Task: estimate the HSE06 on r²SCAN+rVV10 geometries result for polar orthorhombic (Pca21) Hf0.5Zr0.5O2 with uncompensated vacancies on 1.56% of the O sites ((001) film at -2% biaxial strain, one quasi-random Hf16Zr16O63 cell, uniform polarization reversal with the polar and spacer layers swapping roles).
Answer: computed bandgap (at the transition state) 2.33 eV

Task: estimate the HSE06 on r²SCAN+rVV10 geometries result for wurtzite Al0.75Sc0.25N with Ga on 8.33% of the cation sites ((0001) film at +3% biaxial strain, one quasi-random Al32Sc12Ga4N48 cell, lowest unconstrained path found for polarization reversal in 48 formula units).
Answer: computed bandgap (at the transition state) 3.77 eV

Task: estimate the GGA-PBEsol result for DyAlO3 perovskite (remark: this method missed its lab check; 4f levels left out).
Answer: computed bandgap 5.79 eV

Q: What does HSE06 on r²SCAN+rVV10 geometries give for Y-doped antipolar o-Hf0.5Zr0.5O2 (Pbca), Y on 6.25% of cation sites, 1.56% compensating and 1.56% uncompensated V_O as fractions of O sites (no applied stress, one SQS realization with cell contents Hf15Zr15Y2O62) (remark: not checked against measurements)?
A: The computed bandgap (counting any defect levels) is 1.92 eV.

Q: What does HSE06 on r²SCAN+rVV10 geometries give for wurtzite GaN with Y on 16.7% of the cation sites ((0001) film at -2% biaxial strain, one quasi-random Ga40Y8N48 cell) (remark: this method missed its lab check)?
A: The computed bandgap (counting any defect levels) is 3.27 eV.

Task: estimate the HSE result for Lu-doped tetragonal (P42/nmc) Hf0.5Zr0.5O2 with Lu on 6.25% of cation sites and compensating vacancies on 1.56% of O sites (no applied stress, one SQS realization with cell contents Hf15Zr15Lu2O63) (remark: not checked against measurements).
Answer: computed bandgap (counting any defect levels) 5.78 eV

Task: estimate the LDA result for a van der Waals stack of 7 WSe2 sheets in the order AbA, BcB, CaC, AbA, BcB, CaC, AbA (registry given bottom first, anions in caps) (remark: not checked against measurements).
Answer: computed bandgap 0.79 eV

Q: What does HSE06 on r²SCAN+rVV10 geometries give for anatase TiO2 with 4 Al for Ti and 2 O vacancies in 12 formula units (one quasi-random cell, stress-free, space group P1) (remark: not checked against measurements)?
A: The computed bandgap is 4.76 eV.